According to r2SCAN+rVV10, PtMn2Se6 (C2/m) has an elastic stiffness constant C11 of 46.0 GPa, an elastic stiffness constant C12 of 21.5 GPa, an elastic stiffness constant C13 of 36.5 GPa, an elastic stiffness constant C22 of 118 GPa, an elastic stiffness constant C23 of 22.6 GPa and an elastic stiffness constant C33 of 58.2 GPa.